Calculated properties

## NiSi2 (space group Fm-3m), randomly placed Si vacancies, 5.8 per 100 lattice sites, or 9% of the Si sites
LDA on PBEsol geometries results
density of states at the Fermi level: 0.24 states/(eV atom)

## gas-phase reaction AlH3(N(CH3)3) → AlH3 + N(CH3)3
ωB97M-V//PBE0-D3(BJ) results
remark: this method missed its lab check
reaction enthalpy at 298 K: 136.2 kJ/mol

## orthorhombic IrSi (iridium monosilicide) (space group Pnma, no. 62), disorder due to antisite defects, long-range order parameter S = 0.76, with 1 fully ordered and 0 fully disordered, static lattice, directionally averaged
PBEsol + Kubo-Greenwood results
remark: not checked against measurements; the true value may be far higher, owing to localization; part may come from the host's own distortion; the lattice partly rebuilt itself on relaxing; a cell changed shape, which a film might not allow
residual resistivity: 329 μΩ cm

## Lu-doped wurtzite Al$_{0.83}$Sc$_{0.17}$N with Lu on 12.5% of cation sites, zero pressure, one Al$_{34}$Sc$_8$Lu$_6$N$_{48}$ SQS
HSE06 on r2SCAN+rVV10 geometries results
remark: this method missed its lab check
computed band gap (counting any defect levels): 4.70 eV